Compound	Symmetry	Functional	Elastic modulus c46 [GPa]
RhNb2S6	C2/m, monoclinic	r²SCAN+rVV10	-0.6